{"formula": "Tb2TiO5", "sg": "Pnma", "xc": "r2SCAN", "root mean square displacement (RMSD) of Tb along the crystallographic a axis at 298 K [Å]": 0.066, "rms displacement u_rms of Tb along [010] at T = 298 K [Å]": 0.060, "root-mean-square displacement of terbium along the c axis at 298 K [Å]": 0.064, "root mean square displacement (RMSD) of Ti along the crystallographic a axis at 298 K [Å]": 0.058, "rms displacement u_rms of Ti along [010] at T = 298 K [Å]": 0.061, "root-mean-square displacement of titanium along the c axis at 298 K [Å]": 0.059}
{"formula": "K2YbMgBi2", "sg": "P-4m2", "xc": "r²SCAN+rVV10", "root-mean-square displacement of potassium along the c axis at 298 K [Å]": 0.153, "K RMS displacement ⊥ c at 298 K [Å]": 0.173, "root-mean-square displacement of ytterbium along the c axis at 298 K [Å]": 0.125, "Yb RMS displacement ⊥ c at 298 K [Å]": 0.114, "root-mean-square displacement of magnesium along the c axis at 298 K [Å]": 0.144, "Mg RMS displacement ⊥ c at 298 K [Å]": 0.123}